Mg2SeI2 in R-3m by r2SCAN+D3(BJ) → volume 28.0 Å³ per atom
Pt$_{5}$AlSn in P4/mmm, neutral Pt antisite on the Sn site, 28-atom simulation cell by v2-sregTM → density of states within about 0.4 eV of the Fermi level 0.640 states/eV per atom
Fe$_{4}$Pt in I4/m, Ga incorporated on the Pt sublattice, 1-in-5 replacement by r²SCAN → lattice constant a 6.541 Å, lattice constant c 2.936 Å, mean distance from the doped site to its 14 nearest neighbours 2.709 Å, change in volume per atom -0.625 %
CuIn in I4/m, (100) facet, thickness t = 9.4 Å by r2SCAN+SOC → work function 4.16 eV
Rb2CoNi2S4 in Fmmm, neutral Ni-on-Co antisite, 36-atom cell, from the pure elements by SevenNet-l3i5 (machine-learned potential) → defect formation energy -0.31 eV
TaAu5 in P4/mmm, neutral Ta vacancy, 24-atom cell by HSE06 → density of states within about 0.4 eV of the Fermi level 0.354 states/eV per atom
AuAlS$_{2}$ in R$\bar{3}$m, (11$\bar{2}$0) facet, thickness t = 12.3 Å by optB88-vdW → ionization potential 6.20 eV
CdZn5S3Se3 in R3, neutral Se vacancy, 24-atom cell, from the pure elements by SG4 → defect formation energy 2.72 eV
Y$_{7}$ScO$_{12}$ in Pm by r²SCAN → mean distance from Sc to its 7 nearest neighbours 2.316 Å, mean distance from Y to its 7 nearest neighbours 2.361 Å
CaTiF$_{6}$ in Fm$\bar{3}$m, (001) facet, thickness t = 12.3 Å by LDA → ionization potential 9.50 eV
BaMg$_{2}$AgGa in I4mm by MS-B86bl → density of states within about 0.4 eV of the Fermi level 0.652 states/eV per atom
Cs2PaF7 in C2/c, (001) surface, 3.5 Å film by HSE06 → theoretical smallest direct gap 6.754 eV